Compound & Symmetry & Functional & Remark & Formation energy from the elements [eV/atom] \\
\hline
Al2In3N5 & I-4m2, no. 119 & LDA & - & -0.77 \\
Al3W8B & P422, no. 89 & r2SCAN & - & 0.11 \\
Zn2Be2Se3Te & R3m, no. 160 & PET-MAD-S 1.6 (machine-learned potential) & - & -0.75 \\
Ge3Sc2Se2Te4 & R3m & r²SCAN+rVV10 & - & -0.68 \\
NbBiBa2O6 & C2/m, no. 12 & WC & doubtful: it includes the strain energy of another functional's geometry & -2.55 \\
BiSeBr & P63mc, no. 186 & r²SCAN+D4 & - & -0.73 \\
AlNi2Ti & P63/mmc, no. 194 & WC & - & -0.58 \\
V2ScB6 & P6/mmm, no. 191 & HSE06 & doubtful: it includes the strain energy of another functional's geometry & -0.84 \\
BiPd4Mn4Sb3 & P-43m, no. 215 & r2SCAN & - & -0.44 \\
Zn2AcPAsN3 & Cm, no. 8 & PET-OMat-S (machine-learned potential) & - & -0.58 \\
Ga3InAs4 & P3m1, no. 156 & r2SCAN & - & -0.40 \\
Mg5BaP4 & P-3m1, no. 164 & LDA & - & -0.82 \\
Hf4SiC2S & P-6m2, no. 187 & HSE06 & - & -1.16 \\
PtRuP & F-43m, no. 216 & PET-OMAD-S (machine-learned potential) & - & -0.52 \\
NiMg2N2 & C2/m, no. 12 & r2SCAN & - & -0.50 \\
Sc6Zn2O & Fm-3m, no. 225 & MACE-MPA-0 (machine-learned potential) & - & -0.82 \\
GaAu2Pd & Fmmm, no. 69 & r2SCAN & - & -0.29 \\
Hg2Al & P63mc & LDA & - & 0.03 \\
In2ZnRh2La & Cccm, no. 66 & PET-OMat-S (machine-learned potential) & - & -0.47 \\
Zn2Pd3Nb & P4/mmm, no. 123 & PBEsol & - & -0.51 \\
AgLaBaS3 & Cmcm, no. 63 & LDA & doubtful: it includes the strain energy of another functional's geometry & -1.79 \\
Pb2Cs2Cl5Br & Amm2, no. 38 & BEEF-vdW & - & -1.68 \\
Ca4BiS2I & I4/mmm & HSE06 & - & -1.64 \\
Al6PtNiRh4 & I4/mmm, no. 139 & TPSS & doubtful: it includes the strain energy of another functional's geometry & -0.98 \\
Mg5CdO6 & Amm2 & TPSS & doubtful: it includes the strain energy of another functional's geometry & -2.41 \\
Ga2SrO4 & P21, no. 4 & r2SCAN & - & -2.45 \\
Rb2BaMgSb2 & P-4m2 & optB88-vdW & doubtful: it includes the strain energy of another functional's geometry & -0.74 \\
Pt7Ir & Fm-3m, no. 225 & r2SCAN & - & 0.05 \\
CuMgF4 & P21/c, no. 14 & HSE06 & - & -2.77 \\
Zn2Ag2LaMg & P-3m1, no. 164 & r2SCAN & - & -0.26 \\
HfBaN2O8 & C2/m, no. 12 & PBEsol & - & -1.41 \\
Al2PtSr & R-3m, no. 166 & PBEsol & - & -0.71 \\